| Crystal | Symmetry | System | Method | Calculated smallest direct gap [eV] |
|---|---|---|---|---|
| K2MgGeSe4 | I-42m, No. 121 | +1.2% biaxial strain in the (110) plane | r²SCAN+D3(BJ) | 2.377 |